Computed values

* corundum (aluminium oxide), vacancy–Cl complex (V_Al–Cl_O), charge +1, spin 1/2, about C1 symmetry, nucleus: Al with 6 O at 1.80 to 1.98 Å, 1.92 Å from the atom with the most spin: PBEsol on HSE06 geometries (remark: the ground state is unsure; the isotropic part lacks core polarization) ²⁷Al Fermi contact coupling A_iso -9.49 MHz, ²⁷Al dipolar hyperfine coupling b (A_∥ = a_iso + 2b) 0.57 MHz
* transition state for O diffusion into Al/Rh-terminated RhAl(110), 10.6 at./nm² of adsorbed O (8 per simulation cell), path linking the weakest-bound atom's most stable surface and subsurface (to 2.15 Å depth) sites, others as surface spectators: rev-vdW-DF2 (remark: the layer reconstructs the surface, and other reconstructions may be lower; the saddle leads back to the surface on both sides, so it isn't this hop's and may be wrong) d_min(O–Al) 1.80 Å, d_min(O–Rh) 2.08 Å
* gas-phase dissociative ionization e⁻ + BMe(OH) → BMe⁺ + OH + 2 e⁻: B2GP-PLYP-D3(BJ)//ωB97X-D3(BJ) (remark: not checked against measurements) thermodynamic threshold energy at 0 K 13.85 eV
* protonolysis reaction BBr3(g) + HCl(g) → BBr2Cl(g) + HBr(g): ωB97X-D3(BJ) ΔS_rxn at 298 K and 1 bar 9.6 J/(mol K), ZPE correction to ΔH_rxn -0.3 kJ mol⁻¹
* amorphous In-Ga oxide (In:Ga = 1:1), H atom (neighbours In at 1.87 Å (which has 4 O), In at 1.96 Å (4 O); nearest O at 2.57 and 2.68 Å) at an O vacancy holding one H (charge +1; as H on metal; the missing O was bonded to 3 In; nearest metals In at 2.0 Å, In at 2.1 Å, In at 2.5 Å, Ga at 3.2 Å and In at 3.5 Å): HSE06 on r2SCAN geometries (remark: such values missed their lab check, which had only other elements; a learned potential made the glass) ²H quadrupole coupling constant C_Q 0.057 MHz, asymmetry parameter η of the electric field gradient tensor 0.24
* Ca-Zr co-doped wurtzite AlN with 16.7% Ca and 16.7% Zr on the cation sites, (0001) layer biaxially strained by +3%, one quasi-random Al32Ca8Zr8N48 structure, one polar domain: r2SCAN (remark: the same calculation in r2SCAN+rVV10 missed its lab check) d33,eff of a clamped film along the film normal 14.00 pm/V
* amorphous In-Ga-Zn-O (In:Ga:Zn = 4:1:1), In atom (bonded to 5 O at 2.05 to 2.23 Å), no defects, quench #3: HSE06 on r2SCAN geometries (remark: such values missed their lab check, which had only other elements; a learned potential made the glass; the sign means little, as η is near 1) ¹¹⁵In quadrupole coupling C_Q (eQV_zz/h) 218 MHz
* hcp-Ru(0001)/B1-TiC(001)/hcp-Ru(0001) trilayer with a spacer 4 atomic planes thick, films in order from the bottom, supercell of 15/10/15 surface cells, strained ≤ 1.8% to match, close-packed rows of each film at 4° then 4° to those of the film below: r2SCAN + Landauer transport (remark: this method missed its lab check on sharp joins of pure metals; an idealized interface) area-normalized resistance 2.65 fΩ m², mean reflection coefficient for electrons 81.7 %, areal Landauer conductance 0.3084 ×10¹⁵ S/m²
* HfAl in Cmcm, #63, nitrogen displaced off-center from the aluminum lattice site: LAK + defect scattering theory (remark: not checked against measurements) average residual resistivity per at.% over crystal directions, dilute limit 52.0 μΩ cm per at.%
* amorphous In-Zn-O with In:Zn = 1:3, O atom (bonded to 4 Zn; 2.65 Å from the defect) at interstitial H (charge -1; as a hydroxyl; nearest metals Zn at 2.2 Å, In at 2.4 Å, Zn at 2.5 Å, In at 2.6 Å and Zn at 2.6 Å): r2SCAN (remark: not checked against measurements; a learned potential made the glass; it may ionize in a larger cell; metals trap two of the electrons, and in HSE06 such forms are almost never as stable as charge +1; includes a lasting rearrangement of the glass; without the cell's charged background, about 0.2 eV higher per unit of positive charge; with the core hole its sign may differ) O 1s BE shift (initial state only) vs. mean O BE of the defect-free film 0.10 eV, O 1s BE shift (initial state only, same atom, defective minus pristine) 0.36 eV
* iridium in Fm-3m, #225, constant hydrostatic P = −2 GPa, (111)[11-2] shear, other σ_ij relaxed, stress and strain referenced to the state under P alone: r2SCAN (remark: past the first instability in r2SCAN) minimum Ir–Ir distance at maximum stress among atoms that are neighbors in the unstrained crystal 2.68 Å, d_max(Ir–Ir) at peak stress over the neighbour pairs of the undeformed lattice 2.95 Å
* SiI3N(C(CH3)(NCH(CH3)2))(CH(CH3)2)* → SiI2N(C(CH3)(NCH(CH3)2))(CH(CH3)2)* + I* on the Ni-terminated δ-Ni2Si(100) surface (axes b < a < c): harmonic transition-state theory on r2SCAN+rVV10//rev-vdW-DF2 (remark: the same calculation in rev-vdW-DF2 missed its lab check on barriers; a lower, chelated state may have been missed; further bonds break past the saddle) log10 k_fwd (s⁻¹) at 200 °C 11.2, log10 k_fwd (s⁻¹) at 300 °C 11.4, log10 k_fwd (s⁻¹) at 400 °C 11.6
* gaseous SiMe2F, name: fluorodimethylsilicon: ωB97M-V//ωB97X-D3(BJ) ΔE for cation relaxation from the neutral equilibrium structure -1.18 eV, energy of the optimised anion relative to the vertically formed anion -0.60 eV
* diamond cubic Si in Fd-3m, Rh on Si's site, net spin 1 μB at charge 0 and 0 μB at charge -1: DD-r2SCAN ΔQ in the one-dimensional configuration coordinate diagram (0/-1) 2.28 amu^½ Å, maximum displacement of any atom between the q = 0 and q = -1 geometries 0.14 Å
* Ba2Pd5Ge4 in Cmce, #64, r²SCAN geometry, c < a < b setting: r2SCAN + spin-orbit coupling (ρ₀λ)_a, constant mean free path 30.1 ×10⁻¹⁶ Ω m², b-axis ρ₀λ figure of merit in the constant-mean-free-path approximation 48.1 ×10⁻¹⁶ Ω m², ρ₀λ product along c (constant mean free path approximation) 21.5 ×10⁻¹⁶ Ω m², resistivity × mean free path (constant MFP, based on direction-averaged conductivity) 29.8 ×10⁻¹⁶ Ω m²
* bixbyite indium sesquioxide in Ia-3, #206, vacancy–Hf complex (V_In–Hf_In), charge -2, on the In site with 6 O at 2.18 Å and the In site with 6 O at 2.13 to 2.23 Å, atom: O with 3 In at 2.04 to 2.13 Å, 2.5 Å from the defect: r2SCAN ΔSCF (remark: such values missed their lab check) O 1s core-level binding energy shift from the defect-free crystal -1.50 eV, O 1s BE shift due to initial-state effects, relative to the perfect lattice -1.60 eV, screening contribution to the O 1s binding-energy shift with respect to the pristine crystal 0.10 eV
* Sc2BC2 in I4/mmm, #139, after r2SCAN structural relaxation: HSE06 average Fermi velocity 5.65 ×10⁵ m/s
* free pair of neutral argon and cobalt atoms, lowest state found, impact parameter b = 0, vs. E_cm: scalar-relativistic MP2 (remark: not checked against measurements; less sure, as one determinant describes the pair poorly; far from CCSD(T), as second order isn't enough) distance of closest approach at 10 eV 1.423 Å
* Li2AuGa in F-43m, #216: r2SCAN (remark: not checked against measurements) open-sheet share of the Fermi surface area 87 %, S_h,closed/S_FS (area ratio, closed hole pockets to total Fermi surface) 12 %
* aluminium nitride, H–Li complex (H_i–Li_Al), lowest-energy configuration for each charge state: HSE06 (remark: not checked against measurements) CTL (0/-1) referenced to the valence band edge, cell volume changed hydrostatically by -1.5% 1.058 eV, CTL (0/-1) referenced to the valence band edge, cell volume changed hydrostatically by +1.5% 1.082 eV, CTL (0/-1) referenced to the valence band edge, -2% in-plane biaxial strain on (001) 1.253 eV, CTL (0/-1) referenced to the valence band edge, +2% in-plane biaxial strain on (001) 0.893 eV, thermodynamic transition level (0/-1) relative to the valence band maximum, uniaxial stress along [100] giving -1% strain, energetically preferred orientation 1.120 eV, thermodynamic transition level (0/-1) relative to the valence band maximum, uniaxial stress along [100] giving +1% strain, energetically preferred orientation 1.056 eV
* gaseous MoCpF2, name: (cyclopentadienyl)difluoromolybdenum: PBE0-D3(BJ)//ωB97X-D3(BJ) (remark: not checked against measurements) negative-ion vertical detachment energy 1.34 eV
* amorphous form of InGaZnO4, In atom (bonded to 6 O; to 5 O without the defect; 2.78 Å from the defect) at interstitial H (charge -1; as a hydroxyl; nearest metals Zn at 2.2 Å, Zn at 2.4 Å, In at 2.8 Å, Ga at 2.9 Å and Zn at 3.1 Å): HSE06 on r2SCAN geometries (remark: such values missed their lab check, which had only other elements; a learned potential made the glass; metals trap two of the electrons, and in HSE06 such forms are almost never as stable as charge +1; includes a lasting rearrangement of the glass) ¹¹⁵In quadrupole coupling C_Q (eQV_zz/h) 112 MHz
* wurtzite cadmium(II) sulfide, interstitial Ru atom (Ru_i): HSE06 (remark: a lower state may be missing; a charge may not be stable; this method missed its lab check) maximum stable charge state 3 e
* amorphous In-Ga-Zn-O (In:Ga:Zn = 1:1:2), Ga atom (bonded to 4 O; 2.82 Å from the defect) at interstitial H (charge -1; as H on metal; nearest metals Zn at 1.6 Å, Zn at 1.9 Å, Zn at 2.6 Å, Ga at 2.8 Å and Zn at 3.2 Å): r2SCAN (remark: such values missed their lab check; a learned potential made the glass; usually not the lowest form at this charge) C_Q (e²qQ/h) of ⁷¹Ga 16.9 MHz, asymmetry parameter η of the electric field gradient tensor 0.75
* Al-for-Ir substitution at the CSL interface of IrAl(110) and WC-type TaN(0001) (Ta-terminated), 9:16 surface-cell coincidence at 5.9° rotation, TaN strained by -0.4% and -4.2%, one antisite atom per 1.14 nm²: RPBE (remark: the same calculation in r2SCAN missed its lab check; an idealized interface, with no sites tried inside the TaN; the conductor would break within itself first) Rice–Wang change in the work of separation per antisite atom on the TaN fracture surface (negative if embrittling) -0.17 eV
* Ta((CH3)3CN)(N(CH3)2)3(NH3) adsorbed on N-terminated ε-TaN(10-11): rev-vdW-DF2 shortest interfacial Ta–N bond, adsorbate Ta to surface N 2.11 Å, shortest adsorbate-surface Ta-Ta bond length 3.31 Å, shortest interfacial C–Ta bond, adsorbate C to surface Ta 2.64 Å, shortest interfacial H–Ta bond, adsorbate H to surface Ta 2.24 Å, shortest interfacial N–Ta bond, adsorbate N to surface Ta 2.26 Å, longest C–C bond in the adsorbed species 1.55 Å
* amorphous In-Ga-Zn-O (In:Ga:Zn = 3:1:2), In atom (bonded to 5 O at 2.05 to 2.31 Å), no defects, quench #5: r2SCAN (remark: such values missed their lab check, which had only other elements; a learned potential made the glass) ¹¹⁵In quadrupole coupling C_Q (eQV_zz/h) -278 MHz, asymmetry parameter η of the electric field gradient tensor 0.20
* bare (-111) surface of the monoclinic polymorph of ZrO2, ordered monolayer of the thiol C6H6S (R-SH → RS* + H*, R = phenyl, H* on a surface anion), 2.25 molecules/nm², 1 per cell: rev-vdW-DF2 average number of bonds to the surface 2 per molecule, average S–Zr bond length (molecule–surface) 2.78 Å
* 5-layer stack of MoS2 in AbA CaC AbA CaC AcA stacking, anion positions in capital letters, lowest atomic plane first: rev-vdW-DF2 with spin-orbit coupling (remark: not checked against measurements) change in average atomic-site electrostatic potential from layer 1 to layer 2 (numbered from the bottom up) 70.1 mV, change in average atomic-site electrostatic potential from layer 2 to layer 3 (numbered from the bottom up) -60.1 mV, change in average atomic-site electrostatic potential from layer 3 to layer 4 (numbered from the bottom up) 59.8 mV, change in average atomic-site electrostatic potential from layer 4 to layer 5 (numbered from the bottom up) -9.0 mV
* cubic dysprosia, indium-on-dysprosium substitution, 8a site, CN = 6 (O), d_avg = 2.28 Å: r2SCAN net atomic charge of In from Bader analysis, defect charge state 0 1.94 e, net atomic charge of In from Bader analysis, defect charge state -2 0.77 e
* H2S adsorbed on α-quartz SiO2(10-10) with 7.6 vicinal silanols per nm², molecularly adsorbed at 0.76 per nm²: r2SCAN+rVV10 shortest O-H···S hydrogen bond length, from surface H to acceptor S 2.24 Å, largest Δr(S–H) upon adsorption 0.005 Å
* post-reaction complex for the gas-phase ligand metathesis TiF4 + AlI3 → TiF3I + AlFI2, total electron spin 0: ωB97M-V//ωB97X-D3(BJ) (remark: not checked against measurements) enthalpy at 298 K with respect to the infinitely separated reactants -93.6 kJ mol⁻¹